Computed values

Zr2O (space group Pnnm), (110) surface, 11.4 Å film / LDA / density of states within about 0.2 eV of the Fermi energy: 0.762 states/eV per atom
NiTiSrAs<sub>2</sub> (100) (space group I-4m2, #119), film thickness 5.9 Å / HSEsol / density of states within about 0.2 eV of the Fermi energy: 0.100 states/eV per atom / maximum site-projected spin moment: 0.840 μ_B